the gas-phase electron-impact dissociative ionization e + CF$_2$=CH → C$_2$HF⁺ + F + 2e (parent molecule: 2,2-difluorovinyl radical) was studied in B2GP-PLYP-D3(BJ)//ωB97X-D3(BJ) (remark: not checked against measurements), where its 0 K thermochemical limit for the reaction equals 13.70 eV.
The reaction O-H* + HfCp(NMe2)3 → O-Hf(C5H5)(NMe2)2* + HNMe2 (HfCp(NMe2)3 = (cyclopentadienyl)tris(dimethylamido)hafnium) at a full inhibitor layer of 2,2,6,6-tetramethyl-3,5-heptanedione (enol) (bound by Hthd + OH* → C11H19O2* + H2O; 1.4 per nm²) on OH-terminated amorphous SiO$_2$ (4.1 OH nm⁻²) (1.45 nm² cell) was studied in optB88-vdW//r2SCAN+rVV10 (remark: not checked against measurements; one patch of a glass that a learned potential made; the reference layer relaxed to a lower form; the slab has a lower form), where its E$_{TS}$ − E(separated reactants) equals 0.08 eV, its activation barrier from the adsorbed state equals 1.29 eV, its shift of the transition-state energy by the inhibitor, inhibited less uninhibited surface, each at its best site equals 1.98 eV, its reaction energy before product desorption, relative to the separated reactants equals -0.17 eV and its overall energy change of reaction from isolated reactants to isolated products equals -0.48 eV.
Within r2SCAN+rVV10, a short-circuited Al(001)/PbTiO$_3$(001)/Al(001) capacitor with a tetragonal P4mm film (17 cation planes thick, ending in TiO2, fcc Al strained to fit the film, abrupt single-domain model, at the interface that the polarization points toward) (remark: not checked against measurements) is found to have an interface distance d from the film's terminal cations to the electrode's first atomic layer of 1.98 Å, an electrode rumpling (first atomic layer) of 0.00 Å, an areal Bader charge density of the nearer half of the electrode of 4.41 e/nm², a mean Bader charge q$_{Bader}$ of the film's outermost O of -1.41 e and a maximum O–cation rumpling at the film's termination (positive for O outward) of -0.07 Å.
Within r2SCAN+rVV10, a neutral S atom on N's site in GaN(0001)-2×2, N adatom structure, H-covered (1.05 nm² cell) (remark: the polar slab has an unscreened field) is found to have a Bader charge of the S atom (in the fourth atomic layer) of -1.06 e and a Bader charge of the S atom (in the sixth atomic layer) of -1.06 e.
Within r2SCAN+rVV10, the reaction [CH3S]* + Ru(tmm)(CO)3 → [CH3S]Ru(tmm)(CO)2* + CO (Ru(tmm)(CO)3 = tricarbonyl(trimethylenemethane)ruthenium) at a full inhibitor layer of methanethiol (bound by MeSH → CH3S* + ½ H2; 6.3 per nm²), less one molecule per cell, on bare Ru(0001) (1.57 nm² cell) (remark: not checked against measurements; a spectator ligand has slipped on or left its metal; the separated products may be too high) is found to have an overall energy change of reaction from isolated reactants to isolated products of 0.69 eV.
A vacancy of Si in 4H-SiC [P63mc] (4H polytype, charge -2, spin 1, on the quasi-cubic site of Si, about Cs symmetry, nucleus: Si with 4 C at 1.83 to 1.90 Å, 1.83 Å from the atom with the most spin) was studied in r2SCAN on HSE06 geometries (remark: not fully relaxed; the isotropic part lacks core polarization), where its isotropic hyperfine constant a(²⁹Si) equals 14.5 MHz and its A$_{dip}$(²⁹Si) (A∥ = A$_{iso}$ + 2A_dip) equals 0.32 MHz.
the deposition of solid Rh from Rh(CH$_2$CHCH$_2$)$_3$ vapor and 27/8 equiv of gaseous (CH$_3$)$_3$CNH$_2$ with 21/4 CH$_3$CH$_2$CH$_3$ and 27/8 CH$_2$CNH as gaseous byproducts was studied in ωB97M(2) with measured sublimation enthalpies (remark: the same calculation in ωB97M-V missed its lab check), where its enthalpy of reaction at 298 K equals 2.67 eV.
Within rev-vdW-DF2, the reaction HI* → H* + I* on N-terminated ε-TaN(10-11) is found to have a d$_{TS}$(I-H), breaking bond of 1.76 Å, an absolute value of the transition-state imaginary frequency, frozen slab of 564 cm^-1, a net charge on the adsorbate at the saddle point (Bader partitioning) of -0.08 e and a ZPE correction to E$_a$,fwd of -0.02 eV.
Within HSE06 on r2SCAN+rVV10 geometries, polar orthorhombic (Pca21) HfO$_2$ with In on 3.12% of the cation sites and Ta on 3.12% of the cation sites (stress-free, one quasi-random Hf30InTaO64 cell, lowest unconstrained path found for polarization reversal in 32 formula units) (remark: not checked against measurements) is found to have a ferroelectric switching barrier of 69.1 meV per formula unit.
Within r2SCAN with semicore states, an O atom (bonded to 1 In, 2 Ga and 1 Zn at 1.87 to 2.49 Å) in InGaZnO$_4$ (amorphous) (defect-free, quenched sample 3) (remark: such values missed their lab check; a learned potential made the glass; the sign means little, as η is near 1) is found to have a ¹⁷O quadrupolar coupling constant C_Q of 3.11 MHz.
Within HSE06, the Na$_{\mathrm{Ga}}$ defect in corundum-type gallium(III) oxide (charge -2) is found to have a smallest eigenvalue of the on-site force-constant matrix of Na of 7.0 eV/Å², a middle eigenvalue of the on-site force-constant matrix of Na of 10.9 eV/Å² and a largest eigenvalue of the on-site force-constant matrix of Na of 10.9 eV/Å².
the reaction Si2Cl6* → SiCl2SiCl3* + Cl* on Si-terminated CoSi2(111) precovered with 2.0 Co(Cp) per nm² (1.49 nm² cell) was studied in RPBE//rev-vdW-DF2 (remark: not checked against measurements), where its ΔE$_{rxn}$ (species adsorbed separately) equals -0.23 eV.